Task: estimate the DFT (r2SCAN) result for an O atom (bonded to 1 In and 2 Ga; 2.83 Å from the defect) at an O vacancy (charge +2; the missing O was bonded to 2 In and 1 Ga; nearest metals In at 2.1 Å, In at 2.5 Å, Ga at 2.6 Å, Ga at 3.2 Å and Zn at 3.6 Å) in low-density a-InGaZnO4 (ρ = 5.53 g/cm³) (remark: such values missed their lab check; a learned potential made the glass; includes a lasting rearrangement of the glass).
Answer: ¹⁷O quadrupolar coupling constant C_Q 5.45 MHz and asymmetry η_Q of the quadrupole coupling tensor 0.50